DFT results

## ThGe2 [Cmcm]
DFT (r2SCAN) results
volume: 23.6 Å³/atom

## SrBe₈Cd₇Sn₁₆P₃₂ (210) surface [P4̄]
DFT (r2SCAN) results
remark: may be polar
surface energy: 0.82 J/m2

## BaAgIn4 [Cmcm], (130) surface
DFT (r2SCAN) results
work function: 3.82 eV

## GeSiS₄ [P2₁/c]
hybrid DFT (HSE06) results
calculated band gap: 3.44 eV

## K₂CrO₃ [C2/c]
DFT (r2SCAN) results
remark: the magnetic order is undecided
net moment: 0.33 μB/atom

## Y₃Ga₅O₁₂ [Ia3̄d]
a search for hops corrected in HSE06 (with a learned potential, which alone relaxed some or all structures) results
migration barrier for interstitial Cu along the easiest path, by HSE06: 0.3 eV

## Gd₂Si [I4/mcm]
DFT (r2SCAN) results
largest atomic moment: 7.47 μB
magnetisation: 2.46 T
size of the spin polarisation at Fermi level: 1 %
lead of parallel spins over the best other order: 54 meV per magnetic atom

## Sn₂Te₂Se [R3̄m]
DFT-LDA results
net moment: 0.00 μB/atom